Calculations on a substitutional Co impurity in fcc platinum (sublattice concentration 1/27) with DFT-PBEsol yield an electronic density of states near the Fermi level (within about 0.4 eV) of 1.503 states/eV per atom, a spin polarization ratio near the Fermi energy of -9.27 %, a total magnetization of the cell of 4.311 Bohr magnetons and a maximum local spin moment of 2.207 Bohr magnetons. With PBE+D3(BJ), we obtain for SbAs₇ in Pm (remark: doubtful) an electronic density of states near the Fermi level (within about 0.4 eV) of 0.135 states/eV per atom. Calculations on substitutional As on the Ge site (next to 3 Ge and 1 Si) in Ge₃Si₂C in P3m1 (sublattice concentration 1/12) with PBEsol+D3(BJ) yield an electronic density of states near the Fermi level (within about 0.4 eV) of 0.137 states/eV per atom. Calculations on a neutral vacancy on the Hf sublattice in ordered Hf₀.₅Zr₀.₅C in R3̄m (calculated in a cell of 28 atoms) with DFT (r2SCAN) yield an electronic density of states near the Fermi level (within about 0.4 eV) of 0.289 states/eV per atom. With WC, we obtain for ordered Zr₀.₅Ti₀.₅H₂ in C2/m (remark: doubtful: the average over energy may be far from the value at the Fermi level itself, and can even change the other way) an electronic density of states near the Fermi level (within about 0.4 eV) of 0.361 states/eV per atom. Calculations on a neutral vacancy on the N sublattice (next to 4 Hf and 2 Ti) in ordered Hf₀.₅Ti₀.₅N in P4/mmm (calculated in a cell of 32 atoms) with DFT-PBEsol yield an electronic density of states near the Fermi level (within about 0.4 eV) of 0.413 states/eV per atom. With r2SCAN+D3(BJ), we obtain for As substituting for Se (next to 1 Sn and 2 Ti) in TiSnSe4 in P2/m (1 in 16) an electronic density of states near the Fermi level (within about 0.4 eV) of 0.224 states/eV per atom. With DFT-PBE, we obtain for a substitutional In impurity in hcp gold (sublattice concentration 1/36) (remark: doubtful) an electronic density of states near the Fermi level (within about 0.4 eV) of 0.304 states/eV per atom. With DFT-PBEsol, we obtain for TiPt8 in I4/mmm an electronic density of states near the Fermi level (within about 0.4 eV) of 0.823 states/eV per atom. Calculations on bcc niobium with DFT (LDA) yield an electronic density of states near the Fermi level (within about 0.4 eV) of 1.313 states/eV per atom. With DFT (r2SCAN), we obtain for a neutral Si antisite on the Pt site in PdPtSi in F4̄3m (calculated in a cell of 24 atoms) (remark: doubtful) an electronic density of states near the Fermi level (within about 0.4 eV) of 0.440 states/eV per atom. Calculations on a neutral vacancy on the B sublattice in AlB2-type tantalum diboride (calculated in a cell of 24 atoms) with DFT (r2SCAN) yield an electronic density of states near the Fermi level (within about 0.4 eV) of 0.251 states/eV per atom. With r2SCAN+D3(BJ), we obtain for Hf substituting for Zr in ZrMoS4 in R3m (1 in 4) (remark: doubtful) an electronic density of states near the Fermi level (within about 0.4 eV) of 0.155 states/eV per atom. Calculations on a neutral vacancy on the Y sublattice in CaCu5-type Cu₅Y (calculated in a cell of 36 atoms) with DFT-PBEsol yield an electronic density of states near the Fermi level (within about 0.4 eV) of 0.489 states/eV per atom. With DFT (LDA), we obtain for substitutional Ge on the Al site (next to 9 Al and 3 Cu) in Al₃Cu₄ in R3̄m (16.7% Ge substitution) an electronic density of states near the Fermi level (within about 0.4 eV) of 0.319 states/eV per atom. With DFT-PBEsol, we obtain for Fe₆LiSi₄ in R3̄m an electronic density of states near the Fermi level (within about 0.4 eV) of 0.698 states/eV per atom, a spin polarization ratio near the Fermi energy of -61.51 % and a maximum local spin moment of 1.526 Bohr magnetons.